We ran r2SCAN on r2SCAN+rVV10 geometries on the reaction Si-H + H2 → Si-H + H2 of one molecule with one Si-H bond in silicon-rich a-SiN:H ([H] = 13 at.%, cell composition Si₅₂N₅₆H₁₆) (minimum over the sampled bonds of this type) (remark: the same calculation in r2SCAN+rVV10 missed its lab check on reaction energies; the glass is a bond-switching model; an exchange, so it measures only a rearrangement of the glass) and found that its energy change on reaction (starting from the free gas and the empty glass, by-product lost to the gas phase, negative if energetically favoured) is 0.00 eV.

When Cd on Hf's site in HfSiO4 in I41/amd is calculated with r2SCAN (remark: this charge state isn't settled), the Cd–O nearest-neighbour bond length for charge +1 is 2.06 Å and the Cd off-site displacement, q = +1 is 0.29 Å.

We ran ωB97M-V/SMD//B3LYP-D4 on the reaction in which H₂O₂ in water oxidizes the germanium–silicon bond of the SiGe model cluster GeH₂F-SiH₃ (3 extra explicit H2O, [etchant] = 1 M, multistep oxidation pathway) (remark: this method missed its lab check; the change with temperature is unreliable; ωB97M-V's barriers for Ge and SiGe are far above those from measured etch rates) and found that its ΔG‡(80 °C, largest rise from reactants or any earlier minimum) is 117.9 kJ mol⁻¹ and its log10(k_Eyring/s⁻¹) per bond at 80 °C with 1 mol/L etchant is -4.6.

We ran r2SCAN+rVV10 on the band of the bend of OH bonded to Si (mixed with the Si-O stretch of O bonded to Hf and Si; the lower in wavenumber of 2 such; one mode per cell) at the reacting site after the step Hf-O-H* + SiH(NMe2)3 → Hf-O-SiH(NMe2)2* + HNMe2 (earlier: HfCl4 binds at O-H and loses Cl as HCl, then H2O replaces the grafted group's Cl with OH, releasing HCl (three times)) on α-cristobalite SiO₂(101) surface with 4.9 single silanol groups per nm² (cell area 1.6 nm²) (remark: such values missed their lab check in r2SCAN+rVV10; the product may have lower forms) and found that its harmonic normal-mode frequency is 1042 1/cm.